## reaction Ru(C2H5)Cp(CO)2* → Ru(C2H5)(CO)2* + (Cp)* on Ru(0001) precovered with 10.1 H per nm², slab cell with a surface area of 1.59 nm²
RPBE//rev-vdW-DF2 results
remark: the barrier may be too high, as the path starts above the reactants' lowest state; the search may have missed a lower arrangement of the layer; DFT didn't follow the whole path; the clean surface's value is doubtful
ΔETS relative to the clean surface (gas-phase reference for both): 1.18 eV